Simulation summary

## Mo(N(CH3)2)4 adsorbed on Mo(110) precovered with 11.4 Si per nm², 1.75 nm² cell
rev-vdW-DF2 results
remark: this method missed its lab check on clean surfaces; includes a transfer of charge that depends on the cell, and is probably overstated; an adsorbed state may be short-lived; it binds differently on the clean surface
E$_{ads}$ − E$_{ads}$(clean surface), positive if weaker: 2.51 eV